First-principles data

Formula, Case, Theory, Remark, Result
amorphous Ga-Zn oxide (Ga:Zn = 1:1), "Zn atom (neighbours O at 1.98, 2.00, 2.04 and 2.05 Å; H at 2.03 Å; nearest metal Ga at 2.82 Å; 1.9 Å from the defect) at an O vacancy holding one H (charge 0; as H on metal; the missing O was bonded to 2 Ga and 1 Zn; nearest metals Zn at 1.9 Å, Ga at 1.9 Å, Ga at 2.3 Å, Zn at 3.3 Å and Ga at 3.3 Å)", HSE06 on r2SCAN geometries, a learned potential made the glass; this form is never the stable one in HSE06, s-like net spin within the atom's PAW radius 0.002 electrons; atomic p spin population (PAW sphere) 0.002 electrons; nd↑ − nd↓ in the atom's PAW sphere 0.003 electrons
InGaZnO4 (amorphous), "In atom (neighbours O at 2.07, 2.11, 2.12, 2.15 and 2.24 Å; nearest metal Zn at 3.02 Å; 4.77 Å from the defect) at an O vacancy (charge +1; the missing O was bonded to 1 In and 3 Ga; nearest metals Ga at 2.0 Å, Ga at 2.3 Å, Ga at 2.4 Å, In at 2.5 Å and Ga at 3.7 Å)", HSE06 on r2SCAN geometries, a learned potential made the glass; it may ionize in a larger cell; this form is never the stable one in HSE06, s-like net spin within the atom's PAW radius 0.010 electrons; atomic p spin population (PAW sphere) 0.002 electrons; nd↑ − nd↓ in the atom's PAW sphere 0.000 electrons
amorphous In-Ga-Zn oxide (In:Ga:Zn = 2:1:1), "O atom (neighbours Ga at 1.90 Å (which has 4 O), In at 2.11 Å (4 O), In at 2.17 Å (5 O); 2.44 Å from the defect) at an O vacancy (charge +1; the missing O was bonded to 3 In and 1 Zn; nearest metals In at 2.1 Å, Zn at 2.2 Å, In at 2.3 Å, In at 2.5 Å and Ga at 3.3 Å)", HSE06 on r2SCAN geometries, a learned potential made the glass; it may ionize in a larger cell; this form is never the stable one in HSE06, s-like net spin within the atom's PAW radius 0.012 electrons; atomic p spin population (PAW sphere) 0.020 electrons
amorphous In-Ga-Zn-O (In:Ga:Zn = 1:2:1), "O atom (neighbours Ga at 1.86 Å (which has 4 O), Zn at 1.89 Å (5 O), Ga at 1.92 Å (3 O), Zn at 2.41 Å (5 O); 2.72 Å from the defect) at an O vacancy (charge +1; the missing O was bonded to 2 Ga and 1 Zn; nearest metals Ga at 1.6 Å, Zn at 2.6 Å, Ga at 2.7 Å, Ga at 2.9 Å and Ga at 3.1 Å)", HSE06 on r2SCAN geometries, a learned potential made the glass; this form is never the stable one in HSE06, s-like net spin within the atom's PAW radius 0.009 electrons; atomic p spin population (PAW sphere) 0.052 electrons
amorphous In-Ga-Zn oxide (In:Ga:Zn = 5:1:3), "O atom (neighbours Ga at 1.83 Å (which has 3 O), Zn at 1.95 Å (4 O), In at 2.16 Å (6 O); 2.6 Å from the defect) at an O vacancy (charge +1; the missing O was bonded to 1 In, 1 Ga and 1 Zn; nearest metals Ga at 1.6 Å, Zn at 1.7 Å, In at 2.3 Å, Zn at 3.4 Å and In at 3.5 Å)", LAK on r2SCAN geometries, a learned potential made the glass; it may ionize in a larger cell; this form is never the stable one in HSE06, s-like net spin within the atom's PAW radius 0.006 electrons; atomic p spin population (PAW sphere) 0.058 electrons
amorphous Ga-Zn oxide (Ga:Zn = 1:5), "Ga atom (neighbours O at 1.85, 1.85 and 1.89 Å; nearest metal Zn at 2.61 Å; 2.51 Å from the defect) with the most spin in its sphere at an O vacancy holding one H (charge 0; as H on metal; the missing O was bonded to 2 Ga and 1 Zn; nearest metals Ga at 1.9 Å, Ga at 2.0 Å, Ga at 2.5 Å, Zn at 2.5 Å and Zn at 3.1 Å)", HSE06 on r2SCAN geometries, a learned potential made the glass; this form is never the stable one in HSE06, s-like net spin within the atom's PAW radius 0.098 electrons; atomic p spin population (PAW sphere) 0.114 electrons; nd↑ − nd↓ in the atom's PAW sphere 0.008 electrons
amorphous In-Ga-O with In:Ga = 1:2, "In atom (neighbours O at 2.12, 2.13, 2.15, 2.16 and 2.22 Å; nearest metal Ga at 3.15 Å; 4.81 Å from the defect) at an O vacancy (charge +1; the missing O was bonded to 2 Ga; nearest metals Ga at 1.7 Å, Ga at 1.9 Å, Ga at 2.6 Å, In at 3.3 Å and In at 3.6 Å)", r2SCAN, a learned potential made the glass; this form is never the stable one in HSE06, s-like net spin within the atom's PAW radius 0.004 electrons; atomic p spin population (PAW sphere) 0.004 electrons; nd↑ − nd↓ in the atom's PAW sphere 0.003 electrons
amorphous In-Ga-Zn-O (In:Ga:Zn = 2:1:2), "Ga atom (neighbours O at 1.81, 1.81 and 1.89 Å; nearest metal Zn at 3.01 Å; 1.77 Å from the defect) with the most spin in its sphere at an O vacancy (charge +1; the missing O was bonded to 1 In, 1 Ga and 1 Zn; nearest metals Ga at 1.8 Å, Zn at 1.9 Å, In at 2.4 Å, Zn at 3.3 Å and Zn at 3.4 Å)", r2SCAN, a learned potential made the glass; this form is never the stable one in HSE06, s-like net spin within the atom's PAW radius 0.039 electrons; atomic p spin population (PAW sphere) 0.067 electrons; nd↑ − nd↓ in the atom's PAW sphere 0.015 electrons
amorphous In-Ga-Zn-O (In:Ga:Zn = 1:4:1), "Ga atom (neighbours O at 1.84, 1.85, 1.86 and 1.90 Å; nearest metal Ga at 3.13 Å; 3.4 Å from the defect) at interstitial H (charge 0; as a hydroxyl; nearest metals Ga at 2.1 Å, Ga at 2.4 Å, Zn at 2.4 Å, Ga at 2.6 Å and Ga at 3.3 Å)", LAK on r2SCAN geometries, a learned potential made the glass; it may ionize in a larger cell; this form is never the stable one in HSE06, s-like net spin within the atom's PAW radius 0.002 electrons; atomic p spin population (PAW sphere) 0.000 electrons; nd↑ − nd↓ in the atom's PAW sphere 0.000 electrons
amorphous In-Ga-Zn-O (In:Ga:Zn = 1:3:2), "Ga atom (neighbours O at 1.81, 1.88 and 1.90 Å; nearest metal Zn at 2.92 Å; 1.73 Å from the defect) with the most spin in its sphere at an O vacancy (charge +1; the missing O was bonded to 2 Ga and 1 Zn; nearest metals Ga at 1.7 Å, Ga at 1.8 Å, Zn at 2.0 Å, Ga at 2.7 Å and Zn at 3.4 Å)", LAK on r2SCAN geometries, a learned potential made the glass; this form is never the stable one in HSE06, s-like net spin within the atom's PAW radius 0.086 electrons; atomic p spin population (PAW sphere) 0.103 electrons; nd↑ − nd↓ in the atom's PAW sphere 0.008 electrons
amorphous Ga2O3, "O atom (neighbours Ga at 1.90 Å (which has 4 O), Ga at 1.99 Å (4 O), Ga at 2.08 Å (6 O), Ga at 2.09 Å (5 O); 2.26 Å from the defect) at an O vacancy (charge +1; the missing O was bonded to 3 Ga; nearest metals Ga at 1.7 Å, Ga at 1.9 Å, Ga at 2.0 Å, Ga at 3.1 Å and Ga at 3.4 Å)", HSE06 on r2SCAN geometries, a learned potential made the glass; this form is never the stable one in HSE06, s-like net spin within the atom's PAW radius 0.017 electrons; atomic p spin population (PAW sphere) 0.090 electrons
amorphous In-Ga-Zn-O (In:Ga:Zn = 5:1:6), "In atom (neighbours O at 2.05, 2.08, 2.12, 2.25 and 2.47 Å; nearest metal Zn at 2.94 Å; 6.4 Å from the defect) at an O vacancy holding one H (charge 0; as H on metal; the missing O was bonded to 3 In and 1 Zn; nearest metals Zn at 1.9 Å, In at 2.5 Å, Zn at 2.6 Å, In at 2.6 Å and In at 2.8 Å)", HSE06 on r2SCAN geometries, a learned potential made the glass; the structure isn't a minimum in HSE06; it may ionize in a larger cell; this form is never the stable one in HSE06, s-like net spin within the atom's PAW radius 0.005 electrons; atomic p spin population (PAW sphere) 0.000 electrons; nd↑ − nd↓ in the atom's PAW sphere 0.000 electrons